[DFT-HSE06] diamond cubic Si (space group Fd-3m), interstitial Fe next to interstitial H, charge +1, spin 1, about Cs symmetry, nucleus: Si with 4 Si at 2.34 to 2.53 Å and 1 Fe at 2.35 Å, 2.35 Å from the atom with the most spin (remark: rough, as it's sensitive to the k-mesh; the isotropic part lacks core polarization): isotropic ²⁹Si hyperfine parameter A_iso = 35.5 MHz, ²⁹Si anisotropic HFCC A_aniso (A∥ = A_iso + 2A_aniso) = 4.28 MHz
[r2SCAN on HSE06 geometries] beta-Si3N4 (space group P63/m), Ti on Si's site next to a vacancy of N, charge -3, spin 1, on the N site with 3 Si at a mean 1.74 Å, about Cs symmetry, nucleus: Si with 4 N at 1.67 to 1.74 Å, 4.96 Å from the atom with the most spin, mean of 2 alike (remark: the ground state is unsure; the isotropic part lacks core polarization): isotropic ²⁹Si hyperfine parameter A_iso = -10.8 MHz, ²⁹Si anisotropic HFCC A_aniso (A∥ = A_iso + 2A_aniso) = -0.62 MHz
[PBEsol on HSE06 geometries] sinoite (Si2N2O), Al-vacancy pair (Al_Si–Va_O), charge 0, spin 1/2, about C1 symmetry, nucleus: Si with 3 N at 1.71 Å, with the most spin (remark: this charge is never the stable one; the isotropic part lacks core polarization): isotropic ²⁹Si hyperfine parameter A_iso = -344 MHz, ²⁹Si anisotropic HFCC A_aniso (A∥ = A_iso + 2A_aniso) = -33.0 MHz
[r2SCAN on HSE06 geometries] 4H-SiC (space group P63mc, no. 186), F-vacancy pair (F_C–Va_C), 4H polytype, charge +2, spin 1/2, on the quasi-cubic site of C and the quasi-cubic site of C, about C1 symmetry, nucleus: Si with 3 C at 1.86 to 1.91 Å and 1 Si at 2.60 Å, 3.2 Å from the atom with the most spin (remark: the isotropic part lacks core polarization): isotropic ²⁹Si hyperfine parameter A_iso = -219 MHz, ²⁹Si anisotropic HFCC A_aniso (A∥ = A_iso + 2A_aniso) = -24.0 MHz